First-principles data

nitrogen substituting for oxygen near the interface of amorphous HfO2 on amorphous InGaZn4O7, 6.5 Å deep in the a-InGaZn4O7 layer measured from interface 2, bonded to 1 Ga, 1 In and 2 Zn | HISS (remark: one site in one model; includes a wider rearrangement of the stack; not converged with the cell's size; an unsure charge correction; the same calculation in HSE06 missed its lab check) | effective correlation energy U (charge +4): -0.74 eV | effective correlation energy U (charge +3): -0.19 eV | effective correlation energy U (charge +2): 0.47 eV
interstitial H defect in the near-interface region of model 2 of the SiO2/Si(001) stack, Δz = 0.1 Å into Si from interface 1, 2 Si bonded in the +1 state, 1 Si in the -1 state | TASK (remark: one site in one model; includes a wider rearrangement of the stack; its rebonding leaves an atom further out short of a bond; its depth differs with its charge; the same calculation in HSE06 missed its lab check) | effective correlation energy U (charge 0): -0.10 eV
interstitial H near the interface of HfO2/SiO2 on Si0.75Ge0.25(001) strained to Si, 1.3 Å into the amorphous SiO2 from interface 1, the upper (001) face of Si0.75Ge0.25 against SiO2, bonded to 1 Si at charge +1, bonded to 1 Si at charge -1 | hybrid DFT (HSE06) (remark: one site in one model; its rebonding leaves an atom further out short of a bond; not converged with the cell's size; this method missed its lab check) | effective correlation energy U (charge 0): -0.31 eV
O interstitial near the SiO2/4H-SiC(1-100) interface, 5.5 Å from interface 2 inside 4H-SiC, 1 C + 1 Si bonds in charge state 0, 4 Si bonds in charge state -2 | HISS (remark: one site in one model; its depth differs with its charge; the same calculation in HSE06 missed its lab check) | effective correlation energy U (charge -1): -2.04 eV
O at an interstitial site in amorphous Ga-Zn oxide (Ga:Zn = 2:1 at. ratio), at a site where it rests at charge 0 as a peroxide ion, with O bonded to Ga at 1.90 Å, and O bonded to Zn at 2.05 Å, Zn at 2.08 Å, Ga at 2.19 Å | HSE06 (relaxed in HSE06) (remark: a learned potential made the glass; not checked against measurements, and a related check on crystals missed; one site in one model; includes a lasting rearrangement of the glass) | effective correlation energy U: -0.48 eV
interstitial H near the interface of amorphous HfO2 on monolayer WS2, 0.4 Å into the monolayer WS2 from interface 1, bonded to 1 O at charge +1, bonded to 1 Hf at charge -1 | HISS (remark: one site in one model; its depth differs with its charge; the same calculation in HSE06 missed its lab check) | effective correlation energy U (charge 0): -3.62 eV
zinc substituting for hafnium near the interface of amorphous HfO2 on amorphous In3GaZn2O8, 0.9 Å from interface 2 in a-HfO2, coordinated by 8 O | TASK (remark: one site in one model; includes a wider rearrangement of the stack; involves a charge at which the stack's own anions bond to each other; the same calculation in HSE06 missed its lab check) | effective correlation energy U (charge 0): 0.59 eV | effective correlation energy U (charge -1): -0.24 eV
interstitial O near the interface of SiO2 on the polar faces of Al0.25Ga0.75N, 0.4 Å into the amorphous SiO2 from interface 2, the N face, (000-1), of Al0.25Ga0.75N against SiO2, bonded to 1 N + 1 Si at charge +1, bonded to 1 Al + 1 Ga + 1 Si at charge -2 | DFT (r2SCAN) (remark: one site in one model; includes a wider rearrangement of the stack; the same calculation in HSE06 missed its lab check) | effective correlation energy U (charge 0): 2.36 eV